Simulation summary

At the PBEsol level, Mg2Be3Se4Te (Imm2) shows a V/N of 21.4 A^3/atom.
At the PBEsol level, Al$_7$As$_3$P$_4$ (R3m, rhombohedral) shows a V/N of 21.5 A^3/atom.
According to PBEsol, Ba3Nb2SnO9 (P-3m1) (+2% biaxial strain in the (10-10) plane) has a V/N of 14.1 A^3/atom.
According to SevenNet-l3i5 (machine-learned potential), In$_2$Ga$_2$P$_3$As (Pm, monoclinic) has a V/N of 24.3 A^3/atom.